formula & symmetry & case & method & remark & result \\
\hline
monoclinic CrF$_4$(3 1 0) surface & C2/c & F termination above half a plane of F, F, half a plane of F, F, F, Cr$_2$F, 2 F, half a plane of F, F, 2 Cr, 3 F, half a plane of F and F, from the bulk band edges & hybrid DFT (HSE06) & - & valence band maximum below the vacuum level 10.91 eV \\
zinc-blende InP & - & selenium-for-phosphorus substitution, in the growth regime where the defect forms most readily & r2SCAN+rVV10 with HSE06 band edges & further charges may be stable & midgap formation energy -0.07 eV \\
Mg0.754Zn0.246O & Fm-3m & random alloy & hybrid DFT (HSE06) & - & calculated fundamental gap including spin–orbit effects 5.02 eV \\
monoclinic Cu$_2$Al$_2$Te$_3$S(0 0 1) surface & C2 & Te termination above Al and, on the other side, Cu termination above Te & r2SCAN+rVV10 & - & γ$_{avg}$ 0.57 J/m2; E$_{CBM}$ − E$_{SS}$ (lowest unoccupied surface state) 0.18 eV; mean tensile surface stress averaged over in-plane directions 0.2 N/m \\
BaAgScS3 & Pnma & Sc on Ba's site, in the growth that favours it most & r2SCAN with HSE06 band edges & further charges may be stable & defect formation energy ΔH$_D$,q (q = +2, E$_F$ = E$_V$) 0.96 eV; defect formation energy ΔH$_D$,q (q = +1, E$_F$ = E$_V$) 0.76 eV; defect formation energy ΔH$_D$,q (q = 0, E$_F$ = E$_V$) 2.38 eV \\
trigonal BaCaCr$_2$O$_8$(10-12) surface & P-3m1 & O termination above CrO$_3$, from the bulk band edges & hybrid DFT (HSE06) & - & E$_{vac}$ − E$_{CBM}$ 4.17 eV \\
C4H6AgN3 & I-42d, tetragonal & (110) slab, outermost layer H, subsurface H, a half layer of C, H, N, C, H, CN, a half layer of C, NH, AgH and H, from the bulk band edges & hybrid DFT (HSE06) & - & E$_{vac}$ − E$_{CBM}$ 2.17 eV \\
orthorhombic InGa$_2$N$_3$ & Cmc2$_1$ & antisite nitrogen on the gallium sublattice & r2SCAN with HSE06 band edges & - & charge-state transition level (2+/+) referenced to the VBM 1.22 eV; charge-state transition level (2+/+) under the CBM 0.94 eV; charge-state transition level (+/0) referenced to the VBM 1.95 eV; charge-state transition level (+/0) under the CBM 0.21 eV \\
tetragonal Ag$_2$CuGeS$_4$(1 1 0) surface & I-4 & S termination above AgGe & DFT (r2SCAN) & - & workfunction 5.64 eV \\
monoclinic BaSi$_7$N$_{10}$(1 0 -1) surface & Pc & half a plane of Si termination above N, from the bulk band edges & hybrid DFT (HSE06) & - & E$_{vac}$ − E$_{CBM}$ 1.77 eV \\
trigonal Ti$_{10}$Si$_7$(10-11) surface & P-31m & Ti termination above Si & DFT (r2SCAN) & - & workfunction 3.72 eV \\
tetragonal Ga$_2$GeS(0 0 1) surface & I-42d & half a plane of Ga termination above GeS, from the bulk band edges & DFT (r2SCAN) & - & valence band maximum below the vacuum level 4.92 eV \\
tetragonal Bi$_2$PdO$_4$(1 1 0) surface & P4/ncc & half a plane of Bi termination above 2 O, from the bulk band edges & hybrid DFT (HSE06) & - & E$_{vac}$ − E$_{CBM}$ 2.22 eV \\
Mg$_{0.25}$V$_{0.75}$B$_2$ & P6/mmm & statistically disordered mixed crystal & DFT (r2SCAN) & - & mixing enthalpy 5.3 meV per atom; alloy interaction parameter 0.086 eV per shared site; crystal density 4.53 g/cm3; volume expansion relative to Vegard's rule -1.6 % \\
monoclinic CuGaTeS(0 1 0) surface & Cc & Cu termination above TeS, from the bulk band edges & hybrid DFT (HSE06) & - & E$_{vac}$ − E$_{CBM}$ 3.93 eV \\
monoclinic BaMn(PO$_4$)F$_2$(0 1 0) surface & P2$_1$/c & O termination above Ba & r2SCAN+U & - & m$_{loc}$ of the uppermost Mn sites 3.31 μB \\
AgNb3O8 & Ibam & (101) surface, ending in half a plane of O over 2 O, from the bulk band edges & hybrid DFT (HSE06) & - & E$_{vac}$ − E$_{CBM}$ 4.81 eV \\
tetragonal CuInGa$_4$Se$_8$(1 0 3) surface & P-42m & half a plane of CuIn termination above 2 Se & r2SCAN+rVV10 & - & workfunction 5.19 eV \\
tetragonal HfSiO$_4$ & I4$_1$/amd & aluminum-for-silicon substitution complexed with an aluminum-for-silicon substitution & PBE0 & the host may rearrange around Al_Si–Al_Si(+1) & charge-state transition level (+/0) referenced to the VBM 0.82 eV \\
monoclinic LuCu$_2$O$_4$(1 1 1) surface & C2/c & O termination above LuO, from the bulk band edges & DFT (r2SCAN) & - & E$_{vac}$ − E$_{CBM}$ 5.04 eV \\
orthorhombic BaB$_2$S$_3$O$_{13}$ & Pnma & neutral sulfur vacancy defect, lattice site 8d, (x, y, z) = (0.15, 0.56, 0.06), μ_S at the S-rich limit & DFT (r2SCAN) & - & Δμ$_{tot}$ 0.0 μB \\
cubic ordered GaSb$_{0.125}$As$_{0.875}$ & F-43m & small hole polaron & DFT (r2SCAN) & no self-trapped carrier was found & E$_{ST}$ 0.00 eV \\
rutile SnO2 & P42/mnm & Nb on Sn's site next to Sb on Sn's site & DFT (r2SCAN) & at or just beyond a band edge in HSE06 & charge-state transition level (+/0) referenced to the VBM 2.18 eV \\
Gd$_3$Bi$_{0.75}$Sb$_{0.25}$O$_3$ & C2/m & statistically disordered mixed crystal & DFT (r2SCAN) & - & volume per atom 19.5 Å³/atom \\